Relaxed structures from a DFT study of Co at the coincidence interface of Rh(111) with bcc Ta(110)

They can include metastable forms and reference structures, such as a clean host or a free molecule. Learned potentials proposed many of the starting structures, and made any amorphous part.

A periodic cell (CoRh83Ta40, net moment 2.6 μB), relaxed in r2SCAN with the first 22 atoms held:
124
Lattice="-4.0309 6.9817 0 -6.7181 -6.9817 0 -1.6862 0.5122 24.852" pbc="T T T"
Ta -6.962 -2.056 20.617
Ta -7.423 0.761 20.642
Ta -2.049 0.761 20.642
Ta -5.618 4.926 20.617
Ta -9.33 -3.496 20.652
Ta -9.821 -0.754 20.651
Ta -4.446 -0.754 20.651
Ta -10.343 2.073 20.652
Ta -4.969 2.073 20.652
Ta -7.986 3.486 20.652
Rh -5.959 -2.443 22.842
Rh -4.616 4.539 22.842
Rh -7.479 -4.71 22.873
Rh -8.701 -2.368 22.888
Rh -7.414 -0.171 22.936
Rh -8.74 2.199 22.877
Rh -3.366 2.199 22.877
Rh -6.136 2.272 22.873
Rh -7.358 4.614 22.888
Rh -6.07 6.811 22.936
Rh -10.134 -0.016 22.974
Rh -4.759 -0.016 22.974
Rh -7.048 -6.052 0.295
Rh -8.362 -3.723 0.296
Rh -5.686 -3.697 0.27
Rh -9.727 -1.395 0.298
Rh -7.071 -1.362 0.314
Rh -4.352 -1.394 0.298
Rh -1.696 -1.362 0.314
Rh -5.705 0.929 0.295
Rh -8.406 0.978 0.317
Rh -3.031 0.978 0.318
Rh -7.019 3.258 0.295
Rh -4.343 3.284 0.27
Rh -7.026 -4.482 2.48
Rh -8.378 -2.159 2.488
Rh -5.693 -2.157 2.487
Rh -3.004 -2.159 2.486
Rh -9.725 0.17 2.486
Rh -7.039 0.176 2.488
Rh -4.351 0.169 2.486
Rh -1.665 0.175 2.487
Rh -8.374 2.509 2.484
Rh -5.682 2.498 2.48
Rh -2.999 2.509 2.484
Rh -4.348 4.825 2.485
Rh -5.678 -5.259 4.675
Rh -7.025 -2.934 4.681
Rh -4.336 -2.934 4.677
Rh -8.367 -0.606 4.681
Rh -5.68 -0.606 4.677
Rh -2.99 -0.606 4.678
Rh -7.022 1.722 4.674
Rh -4.335 1.722 4.674
Rh -1.646 1.723 4.673
Rh -5.68 4.046 4.677
Rh -2.994 4.048 4.678
Rh -4.336 6.375 4.677
Rh -7.008 -6.033 6.866
Rh -8.358 -3.704 6.862
Rh -5.669 -3.718 6.869
Rh -9.696 -1.383 6.874
Rh -7.007 -1.387 6.873
Rh -4.323 -1.388 6.863
Rh -8.35 0.946 6.874
Rh -5.665 0.946 6.865
Rh -2.975 0.944 6.864
Rh -7.022 3.27 6.867
Rh -4.326 3.261 6.868
Rh -5.664 5.59 6.868
Rh -5.648 -2.187 9.049
Rh -6.964 0.146 9.043
Rh -1.59 0.143 9.036
Rh -4.307 4.788 9.046
Rh -7.034 -4.463 9.052
Rh -8.355 -2.143 9.077
Rh -2.973 -2.146 9.062
Rh -9.685 0.182 9.062
Rh -4.308 0.18 9.051
Rh -8.357 2.49 9.085
Rh -5.678 2.505 9.064
Rh -2.986 2.486 9.071
Rh -10.949 -0.697 11.248
Co -4.418 1.733 11.158
Rh -7.018 -2.89 11.335
Rh -5.561 -0.655 11.264
Rh -8.302 -0.523 11.275
Rh -2.931 -0.512 11.252
Rh -7.006 1.673 11.323
Rh -1.67 1.673 11.282
Rh -9.787 1.753 11.329
Rh -5.655 4.051 11.338
Rh -4.234 -2.973 11.351
Rh -2.928 3.945 11.385
Ta -7.891 -4.164 13.549
Ta -11.436 0.07 13.538
Ta -3.55 1.405 13.497
Ta -5.502 -2.773 13.553
Ta -8.433 -1.444 13.567
Ta -3.088 -1.403 13.557
Ta -6.059 0.07 13.553
Ta -8.896 1.363 13.584
Ta -6.554 2.846 13.555
Ta -4.171 4.243 13.568
Ta -6.384 -4.876 15.938
Ta -9.366 -3.463 15.929
Ta -6.934 -2.09 15.926
Ta -9.902 -0.678 15.92
Ta -4.53 -0.673 15.919
Ta -7.461 0.715 15.935
Ta -2.107 0.724 15.905
Ta -5.033 2.115 15.917
Ta -8.025 3.514 15.926
Ta -5.605 4.904 15.92
Ta -7.842 -4.186 18.278
Ta -5.451 -2.784 18.262
Ta -8.4 -1.385 18.275
Ta -3.028 -1.382 18.27
Ta -11.346 0.01 18.28
Ta -5.964 0.009 18.285
Ta -8.924 1.41 18.282
Ta -3.55 1.418 18.271
Ta -6.495 2.798 18.276
Ta -4.109 4.205 18.258

A slab (CoRh83Ta40, net moment 7.6 μB), relaxed in r2SCAN with the first 22 atoms held:
124
Lattice="-4.0309 6.9817 0 -6.7181 -6.9817 0 0 0 35.43" pbc="T T F"
Ta -6.312 -4.909 13.519
Ta -3.955 -3.496 13.519
Ta -6.962 -2.056 13.484
Ta -9.821 -0.754 13.518
Ta -4.446 -0.754 13.518
Ta -7.423 0.761 13.509
Ta -2.049 0.761 13.509
Ta -4.969 2.073 13.519
Ta -2.612 3.486 13.519
Ta -5.618 4.926 13.484
Rh -4.709 -4.783 15.744
Rh -7.479 -4.71 15.74
Rh -5.959 -2.443 15.709
Rh -3.366 2.199 15.744
Rh -6.136 2.272 15.74
Rh -4.616 4.539 15.709
Rh -8.701 -2.368 15.755
Rh -3.327 -2.368 15.755
Rh -7.414 -0.171 15.803
Rh -2.039 -0.171 15.803
Rh -10.134 -0.016 15.841
Rh -4.759 -0.016 15.841
Ta -7.837 -4.188 6.5
Ta -5.414 -2.789 6.498
Ta -8.371 -1.395 6.501
Ta -2.997 -1.395 6.501
Ta -5.955 0.002 6.499
Ta -0.58 0.002 6.5
Ta -8.911 1.397 6.505
Ta -3.537 1.397 6.505
Ta -6.493 2.794 6.5
Ta -4.071 4.192 6.498
Ta -6.356 -4.885 8.79
Ta -3.94 -3.489 8.78
Ta -6.897 -2.094 8.787
Ta -9.852 -0.696 8.788
Ta -4.478 -0.696 8.788
Ta -7.429 0.7 8.79
Ta -2.054 0.7 8.79
Ta -5.012 2.097 8.79
Ta -2.596 3.492 8.78
Ta -5.553 4.887 8.787
Ta -7.821 -4.192 11.138
Ta -5.429 -2.787 11.127
Ta -8.379 -1.393 11.138
Ta -3.005 -1.393 11.138
Ta -8.908 1.402 11.144
Ta -3.534 1.403 11.143
Ta -6.478 2.789 11.138
Ta -4.086 4.195 11.127
Ta -5.948 -0.001 11.155
Ta -0.574 -0.001 11.155
Rh -6.076 -5.487 18.036
Rh -7.387 -3.179 17.99
Rh -4.69 -3.206 18.016
Rh -6.054 -0.873 18.021
Rh -8.771 -0.844 18.034
Rh -3.396 -0.844 18.034
Rh -7.407 1.448 18.02
Rh -2.033 1.448 18.015
Rh -4.735 1.494 18.036
Rh -6.044 3.802 17.991
Rh -3.346 3.776 18.014
Rh -4.71 6.107 18.019
Rh -6.054 -3.953 20.204
Rh -7.404 -1.638 20.206
Rh -4.715 -1.638 20.205
Rh -2.029 -1.636 20.209
Rh -8.753 0.694 20.213
Rh -6.059 0.694 20.218
Rh -3.373 0.696 20.206
Rh -0.689 0.692 20.205
Rh -7.395 3.022 20.201
Rh -4.709 3.03 20.202
Rh -2.021 3.022 20.201
Rh -3.372 5.343 20.204
Rh -7.4 -4.736 22.393
Rh -4.709 -4.734 22.399
Rh -8.745 -2.411 22.399
Rh -6.055 -2.41 22.397
Rh -3.367 -2.408 22.401
Rh -10.086 -0.08 22.393
Rh -7.4 -0.083 22.398
Rh -4.714 -0.081 22.394
Rh -2.025 -0.085 22.4
Rh -6.057 2.246 22.392
Rh -3.368 2.245 22.398
Rh -4.715 4.573 22.399
Rh -6.055 -5.512 24.602
Rh -7.4 -3.184 24.604
Rh -4.707 -3.18 24.602
Rh -8.745 -0.857 24.602
Rh -6.054 -0.852 24.604
Rh -3.36 -0.862 24.611
Rh -7.398 1.471 24.603
Rh -4.712 1.472 24.606
Rh -2.028 1.465 24.602
Rh -6.056 3.809 24.611
Rh -3.374 3.8 24.604
Rh -4.721 6.121 24.609
Rh -6.052 -3.957 26.778
Rh -7.401 -1.635 26.777
Rh -4.695 -1.637 26.777
Co -2.026 -1.634 26.806
Rh -8.748 0.692 26.775
Rh -6.054 0.698 26.774
Rh -3.356 0.664 26.778
Rh -0.695 0.672 26.778
Rh -7.389 3.044 26.777
Rh -2.033 3.017 26.781
Rh -4.728 3.05 26.777
Rh -3.39 5.353 26.778
Rh -7.4 -4.731 28.924
Rh -4.713 -4.736 28.924
Rh -8.744 -2.414 28.927
Rh -6.054 -2.406 28.927
Rh -3.351 -2.397 28.906
Rh -10.087 -0.08 28.928
Rh -7.4 -0.08 28.923
Rh -4.711 -0.079 28.925
Rh -2.025 -0.105 28.904
Rh -6.054 2.247 28.924
Rh -3.37 2.245 28.921
Rh -4.731 4.587 28.904

A slab (CoRh83Ta40, net moment 6.5 μB), relaxed in r2SCAN with the first 22 atoms held:
124
Lattice="-4.0309 6.9817 0 -6.7181 -6.9817 0 0 0 35.43" pbc="T T F"
Ta -6.312 -4.909 13.519
Ta -3.955 -3.496 13.519
Ta -6.962 -2.056 13.484
Ta -9.821 -0.754 13.518
Ta -4.446 -0.754 13.518
Ta -7.423 0.761 13.509
Ta -2.049 0.761 13.509
Ta -4.969 2.073 13.519
Ta -2.612 3.486 13.519
Ta -5.618 4.926 13.484
Rh -4.709 -4.783 15.744
Rh -7.479 -4.71 15.74
Rh -5.959 -2.443 15.709
Rh -3.366 2.199 15.744
Rh -6.136 2.272 15.74
Rh -4.616 4.539 15.709
Rh -8.701 -2.368 15.755
Rh -3.327 -2.368 15.755
Rh -7.414 -0.171 15.803
Rh -2.039 -0.171 15.803
Rh -10.134 -0.016 15.841
Rh -4.759 -0.016 15.841
Ta -7.837 -4.188 6.5
Ta -5.415 -2.789 6.498
Ta -8.372 -1.395 6.502
Ta -2.998 -1.395 6.501
Ta -5.956 0.002 6.499
Ta -0.581 0.002 6.499
Ta -8.912 1.397 6.505
Ta -3.537 1.396 6.505
Ta -6.494 2.794 6.5
Ta -4.071 4.192 6.498
Ta -6.356 -4.884 8.79
Ta -3.94 -3.489 8.78
Ta -6.897 -2.094 8.787
Ta -9.852 -0.695 8.788
Ta -4.478 -0.695 8.788
Ta -7.429 0.7 8.79
Ta -2.054 0.7 8.79
Ta -5.012 2.097 8.789
Ta -2.597 3.492 8.78
Ta -5.554 4.888 8.787
Ta -7.822 -4.192 11.138
Ta -5.429 -2.787 11.127
Ta -8.379 -1.392 11.138
Ta -3.005 -1.393 11.138
Ta -8.909 1.403 11.143
Ta -3.534 1.403 11.143
Ta -6.478 2.789 11.138
Ta -4.086 4.195 11.127
Ta -5.948 -0.001 11.155
Ta -0.574 -0.001 11.155
Rh -6.078 -5.487 18.036
Rh -7.388 -3.18 17.991
Rh -4.689 -3.205 18.015
Rh -6.053 -0.875 18.02
Rh -8.771 -0.845 18.034
Rh -3.396 -0.845 18.036
Rh -7.407 1.448 18.016
Rh -2.033 1.449 18.016
Rh -4.734 1.494 18.036
Rh -6.044 3.802 17.99
Rh -3.347 3.776 18.015
Rh -4.711 6.107 18.02
Rh -6.054 -3.954 20.203
Rh -7.404 -1.637 20.207
Rh -4.716 -1.638 20.207
Rh -2.029 -1.635 20.21
Rh -8.75 0.695 20.206
Rh -6.062 0.692 20.208
Rh -3.375 0.694 20.213
Rh -0.689 0.692 20.207
Rh -7.395 3.022 20.203
Rh -4.711 3.028 20.203
Rh -2.021 3.022 20.203
Rh -3.371 5.344 20.207
Rh -7.4 -4.734 22.392
Rh -4.711 -4.736 22.397
Rh -8.744 -2.41 22.405
Rh -6.057 -2.412 22.396
Rh -3.37 -2.411 22.401
Rh -10.086 -0.082 22.396
Rh -7.401 -0.082 22.396
Rh -4.715 -0.083 22.401
Rh -2.024 -0.082 22.403
Rh -6.057 2.248 22.394
Rh -3.368 2.246 22.398
Rh -4.712 4.57 22.397
Rh -6.059 -5.513 24.601
Rh -7.401 -3.186 24.604
Rh -4.715 -3.184 24.605
Rh -8.744 -0.857 24.604
Rh -6.052 -0.852 24.593
Rh -3.37 -0.859 24.609
Rh -7.4 1.468 24.603
Rh -4.711 1.472 24.606
Rh -2.027 1.463 24.593
Rh -6.055 3.799 24.606
Rh -3.369 3.798 24.605
Rh -4.718 6.129 24.595
Rh -6.062 -3.961 26.783
Rh -7.412 -1.64 26.792
Rh -4.72 -1.633 26.78
Rh -2.021 -1.628 26.786
Rh -8.748 0.689 26.785
Rh -6.059 0.689 26.783
Rh -3.366 0.694 26.79
Rh -0.684 0.695 26.786
Rh -7.401 3.023 26.785
Rh -4.71 3.022 26.782
Rh -2.028 3.033 26.799
Rh -3.361 5.342 26.797
Rh -7.404 -4.716 28.937
Rh -4.715 -4.737 28.936
Co -8.743 -2.408 28.873
Rh -6.061 -2.403 28.933
Rh -3.369 -2.408 28.939
Rh -10.074 -0.094 28.938
Rh -7.411 -0.093 28.934
Rh -4.722 -0.086 28.939
Rh -2.016 -0.075 28.939
Rh -6.051 2.248 28.937
Rh -3.364 2.266 28.937
Rh -4.707 4.562 28.934

A slab (CoRh84Ta40, net moment 4.9 μB), relaxed in r2SCAN with the first 22 atoms held:
125
Lattice="-4.0309 6.9817 0 -6.7181 -6.9817 0 0 0 35.43" pbc="T T F"
Ta -6.312 -4.909 13.519
Ta -3.955 -3.496 13.519
Ta -6.962 -2.056 13.484
Ta -9.821 -0.754 13.518
Ta -4.446 -0.754 13.518
Ta -7.423 0.761 13.509
Ta -2.049 0.761 13.509
Ta -4.969 2.073 13.519
Ta -2.612 3.486 13.519
Ta -5.618 4.926 13.484
Rh -4.709 -4.783 15.744
Rh -7.479 -4.71 15.74
Rh -5.959 -2.443 15.709
Rh -3.366 2.199 15.744
Rh -6.136 2.272 15.74
Rh -4.616 4.539 15.709
Rh -8.701 -2.368 15.755
Rh -3.327 -2.368 15.755
Rh -7.414 -0.171 15.803
Rh -2.039 -0.171 15.803
Rh -10.134 -0.016 15.841
Rh -4.759 -0.016 15.841
Co -6.354 -4.887 4.779
Ta -5.438 -2.849 6.428
Ta -0.555 0.061 6.429
Ta -7.919 -4.154 6.525
Ta -8.372 -1.395 6.462
Ta -2.997 -1.395 6.463
Ta -5.941 0 6.484
Ta -8.827 1.363 6.533
Ta -3.551 1.373 6.482
Ta -6.477 2.818 6.478
Ta -4.083 4.194 6.483
Ta -6.355 -4.885 8.82
Ta -3.937 -3.496 8.769
Ta -6.899 -2.102 8.78
Ta -9.851 -0.688 8.781
Ta -4.472 -0.705 8.765
Ta -7.395 0.682 8.833
Ta -2.057 0.707 8.779
Ta -5.011 2.097 8.79
Ta -2.63 3.51 8.823
Ta -5.558 4.897 8.765
Ta -7.822 -4.191 11.147
Ta -5.428 -2.794 11.123
Ta -8.379 -1.392 11.141
Ta -3.004 -1.393 11.127
Ta -3.531 1.409 11.144
Ta -6.48 2.784 11.139
Ta -4.094 4.202 11.125
Ta -5.94 -0.006 11.153
Ta -0.574 0.007 11.151
Ta -8.908 1.403 11.153
Rh -6.077 -5.487 18.036
Rh -7.387 -3.18 17.99
Rh -4.69 -3.206 18.015
Rh -6.054 -0.875 18.02
Rh -8.77 -0.845 18.034
Rh -3.396 -0.845 18.034
Rh -7.408 1.448 18.017
Rh -2.033 1.448 18.016
Rh -4.734 1.494 18.036
Rh -6.044 3.802 17.99
Rh -3.346 3.776 18.015
Rh -4.71 6.106 18.02
Rh -6.054 -3.954 20.204
Rh -7.404 -1.637 20.207
Rh -4.715 -1.638 20.207
Rh -2.029 -1.637 20.207
Rh -8.75 0.695 20.209
Rh -6.062 0.692 20.208
Rh -3.375 0.695 20.208
Rh -0.688 0.692 20.208
Rh -7.395 3.022 20.203
Rh -4.71 3.028 20.204
Rh -2.02 3.022 20.202
Rh -3.372 5.344 20.207
Rh -7.4 -4.735 22.394
Rh -4.71 -4.737 22.398
Rh -8.744 -2.411 22.401
Rh -6.056 -2.411 22.398
Rh -3.369 -2.411 22.401
Rh -10.087 -0.082 22.398
Rh -7.399 -0.083 22.398
Rh -4.712 -0.082 22.398
Rh -2.025 -0.082 22.398
Rh -6.056 2.247 22.394
Rh -3.367 2.245 22.398
Rh -4.712 4.571 22.398
Rh -6.056 -5.511 24.603
Rh -7.4 -3.185 24.605
Rh -4.712 -3.184 24.605
Rh -8.743 -0.857 24.604
Rh -6.056 -0.857 24.605
Rh -3.369 -0.857 24.604
Rh -7.4 1.47 24.603
Rh -4.712 1.47 24.603
Rh -2.025 1.47 24.603
Rh -6.056 3.797 24.605
Rh -3.369 3.798 24.605
Rh -4.713 6.125 24.605
Rh -6.058 -3.961 26.783
Rh -7.402 -1.634 26.784
Rh -4.715 -1.634 26.783
Rh -2.027 -1.635 26.784
Rh -8.745 0.693 26.783
Rh -6.058 0.694 26.782
Rh -3.37 0.693 26.783
Rh -0.683 0.694 26.782
Rh -7.402 3.021 26.784
Rh -4.714 3.02 26.783
Rh -2.028 3.021 26.784
Rh -3.371 5.348 26.783
Rh -7.399 -4.735 28.935
Rh -4.711 -4.734 28.936
Rh -8.742 -2.407 28.936
Rh -6.054 -2.407 28.935
Rh -3.367 -2.407 28.936
Rh -10.085 -0.08 28.935
Rh -7.398 -0.08 28.935
Rh -4.711 -0.08 28.935
Rh -2.024 -0.08 28.935
Rh -6.055 2.247 28.935
Rh -3.367 2.248 28.936
Rh -4.711 4.575 28.935

A slab (CoRh84Ta40, net moment 4.9 μB), relaxed in r2SCAN with the first 22 atoms held:
125
Lattice="-4.0309 6.9817 0 -6.7181 -6.9817 0 0 0 35.43" pbc="T T F"
Ta -6.312 -4.909 13.519
Ta -3.955 -3.496 13.519
Ta -6.962 -2.056 13.484
Ta -9.821 -0.754 13.518
Ta -4.446 -0.754 13.518
Ta -7.423 0.761 13.509
Ta -2.049 0.761 13.509
Ta -4.969 2.073 13.519
Ta -2.612 3.486 13.519
Ta -5.618 4.926 13.484
Rh -4.709 -4.783 15.744
Rh -7.479 -4.71 15.74
Rh -5.959 -2.443 15.709
Rh -3.366 2.199 15.744
Rh -6.136 2.272 15.74
Rh -4.616 4.539 15.709
Rh -8.701 -2.368 15.755
Rh -3.327 -2.368 15.755
Rh -7.414 -0.171 15.803
Rh -2.039 -0.171 15.803
Rh -10.134 -0.016 15.841
Rh -4.759 -0.016 15.841
Co -7.434 0.71 4.779
Ta -8.348 -1.335 6.431
Ta -6.514 2.735 6.429
Ta -7.85 -4.183 6.484
Ta -5.414 -2.79 6.458
Ta -2.983 -1.396 6.487
Ta -5.874 -0.031 6.526
Ta -0.596 -0.02 6.477
Ta -8.993 1.43 6.535
Ta -3.521 1.422 6.482
Ta -4.068 4.194 6.46
Ta -6.389 -4.865 8.833
Ta -3.941 -3.497 8.77
Ta -6.895 -2.086 8.779
Ta -9.856 -0.688 8.777
Ta -4.444 -0.712 8.829
Ta -7.428 0.7 8.821
Ta -2.054 0.701 8.791
Ta -5.007 2.091 8.779
Ta -2.6 3.504 8.759
Ta -5.547 4.879 8.765
Ta -7.83 -4.185 11.138
Ta -5.428 -2.787 11.128
Ta -8.379 -1.384 11.135
Ta -2.996 -1.398 11.137
Ta -3.536 1.398 11.145
Ta -6.477 2.783 11.134
Ta -4.085 4.196 11.115
Ta -5.948 0 11.163
Ta -0.571 0.005 11.156
Ta -8.907 1.402 11.152
Rh -6.077 -5.487 18.036
Rh -7.387 -3.18 17.99
Rh -4.69 -3.206 18.015
Rh -6.054 -0.875 18.019
Rh -8.771 -0.845 18.034
Rh -3.396 -0.845 18.034
Rh -7.408 1.448 18.016
Rh -2.033 1.448 18.016
Rh -4.734 1.494 18.036
Rh -6.044 3.802 17.99
Rh -3.346 3.776 18.015
Rh -4.71 6.106 18.02
Rh -6.054 -3.954 20.204
Rh -7.404 -1.637 20.207
Rh -4.716 -1.638 20.207
Rh -2.029 -1.637 20.207
Rh -8.75 0.695 20.208
Rh -6.063 0.691 20.208
Rh -3.375 0.695 20.208
Rh -0.688 0.691 20.208
Rh -7.395 3.021 20.203
Rh -4.71 3.027 20.204
Rh -2.021 3.021 20.203
Rh -3.372 5.344 20.207
Rh -7.4 -4.735 22.394
Rh -4.711 -4.737 22.398
Rh -8.744 -2.411 22.401
Rh -6.056 -2.411 22.398
Rh -3.37 -2.411 22.401
Rh -10.087 -0.083 22.398
Rh -7.4 -0.083 22.398
Rh -4.713 -0.083 22.398
Rh -2.025 -0.083 22.398
Rh -6.056 2.246 22.394
Rh -3.367 2.245 22.398
Rh -4.713 4.57 22.398
Rh -6.056 -5.512 24.603
Rh -7.4 -3.185 24.605
Rh -4.713 -3.184 24.605
Rh -8.744 -0.858 24.604
Rh -6.057 -0.857 24.605
Rh -3.369 -0.858 24.604
Rh -7.4 1.469 24.603
Rh -4.713 1.47 24.603
Rh -2.026 1.469 24.603
Rh -6.057 3.797 24.605
Rh -3.369 3.797 24.605
Rh -4.713 6.124 24.605
Rh -6.058 -3.962 26.782
Rh -7.402 -1.635 26.784
Rh -4.715 -1.634 26.783
Rh -2.028 -1.635 26.784
Rh -8.746 0.692 26.783
Rh -6.059 0.693 26.782
Rh -3.371 0.692 26.783
Rh -0.684 0.693 26.782
Rh -7.403 3.02 26.784
Rh -4.715 3.02 26.782
Rh -2.028 3.02 26.784
Rh -3.372 5.347 26.783
Rh -7.399 -4.735 28.935
Rh -4.712 -4.735 28.936
Rh -8.742 -2.408 28.936
Rh -6.055 -2.407 28.935
Rh -3.368 -2.408 28.936
Rh -10.086 -0.08 28.935
Rh -7.399 -0.08 28.935
Rh -4.711 -0.08 28.935
Rh -2.024 -0.08 28.935
Rh -6.056 2.247 28.935
Rh -3.368 2.247 28.936
Rh -4.711 4.574 28.935
